Computed values

* cubic K4FeTe3 (P213): r2SCAN+rVV10 atomic volume 37.7 A^3/atom
* tetragonal Ba2Mn2Ni4BeSiAs4 (I4/mmm): r²SCAN maximum on-site magnetic moment 3.79 μ_B, μ_0M_s 0.00 T, Fermi-level spin polarization magnitude 0.00 %, lowest energy among non-FM spin configurations, referenced to FM -471 meV per magnetic atom
* tetragonal LiMn2MoO4 (I4/mmm): r2SCAN+U mass density 5.44 g/cm³
* monoclinic GeTeSe (P2/m): r2SCAN+rVV10 net magnetic moment μ 0.00 μB per atom
* monoclinic Ta2S5 (Pm): r2SCAN+rVV10 net magnetic moment μ 0.00 μB per atom
* MnScO3 (Cc): r²SCAN energy gain of the most stable altermagnetic configuration over the lowest non-altermagnetic one -32.2 meV per magnetic atom
* hexagonal W3MnC4 (P-6m2): GGA-PBEsol shear elastic modulus 275 GPa, Young's modulus 668 GPa
* rhombohedral LiCa6Ni3O12 (R32), double counting: following, kelvin: 600: r2SCAN+DMFT at 600 K, paramagnetic (remark: probably too wide) DMFT-calculated electronic gap of the paramagnet 1.8 eV
* Fe16Ti7O32 (P-4): r2SCAN+U atomic volume 11.3 A^3/atom
* tetragonal CoIr2Be (P4/mmm): r²SCAN mass density 15.90 g/cm³, cohesive energy per atom 5.92 eV/atom, Fermi-level density of states 0.613 per eV per atom
* tetragonal LiBaCuGeSe4 (I-4), (001) facet: r2SCAN+rVV10 surface energy per unit area 0.52 J/m²
* monoclinic Sn3O5 (P21/c): r2SCAN+rVV10 mass density 6.57 g/cm³, signed distance to the hull of all other phases (positive above) 10 meV atom⁻¹, cohesive energy per atom 4.90 eV/atom
* Co2Rh3Be2Al2 (I4/mmm): r²SCAN net magnetic moment μ 0.00 μB per atom
* cubic Fe3MoO6 (Ia-3): r2SCAN+U, by a search for non-collinear orders total magnetic moment allowing for noncollinear order 0.00 μB per formula unit
* triclinic Na15Sn4ReO18F2 (P-1): r2SCAN+rVV10 bulk elastic modulus 81 GPa
* rhombohedral Co2ZrNbF12 (R-3): r2SCAN+U+rVV10 bulk elastic modulus 27 GPa
* cubic PtAlSi (F-43m): r²SCAN mass density 8.52 g/cm³, signed distance to the hull of all other phases (positive above) -30 meV atom⁻¹, cohesive energy per atom 5.44 eV/atom, Fermi-level density of states 0.30 per eV per atom
* trigonal Co3Cu3H2 (P-3m1): r²SCAN shear elastic modulus 74 GPa, Young's modulus 194 GPa
* triclinic BiNbSbSe6 (P-1): r2SCAN+rVV10 formation energy from the elements -0.52 eV/atom
* MgB2O4 (P21/c): HSE06 calculated bandgap energy 8.10 eV
* Cr2Mo3N6 (Cm): r²SCAN calculated bandgap energy 0.00 eV
* monoclinic P2O5 (C2/m): r2SCAN+rVV10 shear elastic modulus 24 GPa, Young's modulus 59 GPa; vs experiment: P2O5 (amorphous): shear modulus = 12.1 GPa, Young's modulus = 31.3 GPa (293 K)
* monoclinic YTiNb (P21/m): r²SCAN net magnetic moment μ 0.02 μB per atom
* orthorhombic MnFeSc2O6 (Pmn21): r2SCAN+U mass density 4.46 g/cm³, signed distance to the hull of all other phases (positive above) 8 meV atom⁻¹